Within PET-OMat-S+D3(BJ) (machine-learned potential), a (110)-oriented surface of LiPN₂ (I4̄2d, tetragonal) (thickness t = 6.4 Å) is found to have a surface energy σ of 2.4 J m⁻².

A neutral Al vacancy (site 3 of 6) in Al3N2P (P3m1) (36-atom cell, from the pure elements) was studied in r2SCAN meta-GGA, where its ΔE_f equals 5.5 eV.

Within PBE+D3(BJ), ZnCd₃Cl₆Br₂ (P3m1, trigonal) is found to have a hole effective mass (harmonic mean over directions) of 0.987 m0, a Voigt–Reuss–Hill shear modulus of 8.97 GPa, a modulus of elasticity (Hill average) of 23.47 GPa, a c11 of 52.14 GPa, a c12 of 25.42 GPa and a c13 of 9.17 GPa.

Within GGA-PBEsol, the (11-20) surface of rhombohedral LaAlO3 (R-3c) (5.4 Å film) is found to have an electron affinity of 2.2 eV.